Simulation summary

compound	case	functional	VBM depth below vacuum [eV]
ordered Zr0.5Ti0.5O2	(100) slab, thickness ~8 Å, S replacing the outermost O atoms	DFT (PBE)	7.27